Computed values

| Formula | System | Theory | Remark | Core-level C 1s binding-energy shift (relative to C bonded to 3 H and Al in gaseous AlMe3) [eV] |
|---|---|---|---|---|
| amorphous SiO2 with 4.1 Si-CH3 groups/nm² | C atom (in CH3; bonded to 3 H, and to Si of the surface) of reacted AlMe3 (split into C2H6Al (on O) and CH3 (on Si)), adsorbate coverage of 0.69 per nm² | HSE06 ΔSCF on r2SCAN+rVV10 geometries | not checked against measurements; one small patch, and a learned potential made the glass; other products may be lower | -0.16 |